SiS2 [Ibam] | GGA-PBEsol | frequency of the lowest Γ-point optical mode (negative values denote imaginary frequencies): -54.67 cm-1
NaAgCdSnS4 [I-4] | MACE-MPA-0 (machine-learned potential) | frequency of the lowest Γ-point optical mode (negative values denote imaginary frequencies): 44.94 cm-1
white tin (Sn), -2% biaxial strain parallel to (110) | HSE06 hybrid DFT | frequency of the lowest Γ-point optical mode (negative values denote imaginary frequencies): 46.52 cm-1
monoclinic In2GaAlP3Sb [Cm, no. 8], -2% biaxial strain parallel to (001) | GGA-PBEsol | frequency of the lowest Γ-point optical mode (negative values denote imaginary frequencies): 51.81 cm-1
Sr2SH2 [I4/mmm] | PET-MAD-S 1.6 (machine-learned potential) | frequency of the lowest Γ-point optical mode (negative values denote imaginary frequencies): 100.5 cm-1
LiRhSe2 [P-3m1] | PET-OMat-S (machine-learned potential) | frequency of the lowest Γ-point optical mode (negative values denote imaginary frequencies): 171.6 cm-1
trigonal CdZn3Se3Te [P3m1, no. 156] | PET-OMat-S (machine-learned potential) | frequency of the lowest Γ-point optical mode (negative values denote imaginary frequencies): 28.93 cm-1
Pb4Zn2S3Se3 [C2/m] | MACE-MPA-0 (machine-learned potential) | frequency of the lowest Γ-point optical mode (negative values denote imaginary frequencies): -76.84 cm-1